| crystal | case | method | remark | per-cell gain in infrared absorption intensity, given as that of one equally tall line [km/mol] |
|---|---|---|---|---|
| alpha-cristobalite SiO2 (101) surface carrying 4.9 × 10¹⁴ NH2/cm² | gain peak (mostly the antisymmetric N-H stretch of weakly hydrogen-bonded NH2 bonded to Si) in the infrared difference spectrum (after less before, reacting groups only, field normal to the surface, 20 cm-1 line width) of the step N-H* + HfCl4 → N-HfCl3* + HCl, cell area 1.6 nm² | r²SCAN+rVV10 | not checked against measurements; one of several forms of this termination; the product may have lower forms | 2.4 |